Ni2PdZn4 (space group I4/mmm) | DFT-r2SCAN | interband ε2 (3 eV) 9.7 | interband ε2 (5 eV) 5.9
Ag2V3TeS6 (space group Amm2) | DFT-r2SCAN | interband ε2 (0.5 eV) 9.4 | interband ε2 (0.75 eV) 3.4 | interband ε2 (1 eV) 3.5 | interband ε2 (1.25 eV) 8.5 | interband ε2 (1.5 eV) 11 | interband ε2 (2 eV) 15
BaMg2Ag2Sn2 (space group R-3m) | DFT-r2SCAN | interband ε2 (3 eV) 18 | interband ε2 (5 eV) 3.8
Ca2RhIn (space group Cm) | r²SCAN+rVV10 | interband ε2 (3 eV) 8.1 | interband ε2 (5 eV) 4.4
LaPd2Zn9 (space group I41/amd) | DFT-r2SCAN | interband ε2 (0.5 eV) 130 | interband ε2 (0.75 eV) 66 | interband ε2 (1 eV) 43 | interband ε2 (1.25 eV) 37 | interband ε2 (1.5 eV) 32 | interband ε2 (2 eV) 20
Sr2Ni5Zn12 (space group R-3m) | DFT-r2SCAN | interband ε2 (0.5 eV) 109 | interband ε2 (0.75 eV) 64 | interband ε2 (1 eV) 36 | interband ε2 (1.25 eV) 29 | interband ε2 (1.5 eV) 22 | interband ε2 (2 eV) 16
CaLaZn3 (space group Cmcm) | DFT-r2SCAN | interband ε2 (3 eV) 4.9 | interband ε2 (5 eV) 6.3
HgSbAs (space group P3m1) | r²SCAN+rVV10 | interband ε2 (3 eV) 16 | interband ε2 (5 eV) 4.3
Lu2Nb2O7 (space group Fd-3m) | DFT-r2SCAN | interband ε2 (0.5 eV) 3.0 | interband ε2 (0.75 eV) 4.0 | interband ε2 (1 eV) 2.5 | interband ε2 (1.25 eV) 2.0 | interband ε2 (1.5 eV) 1.8 | interband ε2 (2 eV) 2.2
Sc5Se5S2 (space group C2/m) | DFT-r2SCAN | interband ε2 (3 eV) 10 | interband ε2 (5 eV) 8.9
Ni3Cu2Ge (space group Cmmm) | DFT-r2SCAN | interband ε2 (3 eV) 10 | interband ε2 (5 eV) 8.0
SnSiP3 (space group Pnma) | DFT-r2SCAN | interband ε2 (3 eV) 17 | interband ε2 (5 eV) 14
GeAs3 (space group R-3m) | r²SCAN+rVV10 | interband ε2 (3 eV) 27 | interband ε2 (5 eV) 10
Lu3Pd4 (space group R-3) | DFT-r2SCAN | interband ε2 (0.5 eV) 93 | interband ε2 (0.75 eV) 67 | interband ε2 (1 eV) 47 | interband ε2 (1.25 eV) 30 | interband ε2 (1.5 eV) 17 | interband ε2 (2 eV) 9.5
Mg2HfIn3 (space group Cmmm) | DFT-r2SCAN | interband ε2 (3 eV) 21 | interband ε2 (5 eV) 6.2
BaPt2Cu3 (space group P6/mmm) | DFT-r2SCAN | interband ε2 (0.5 eV) 15 | interband ε2 (0.75 eV) 24 | interband ε2 (1 eV) 46 | interband ε2 (1.25 eV) 25 | interband ε2 (1.5 eV) 17 | interband ε2 (2 eV) 16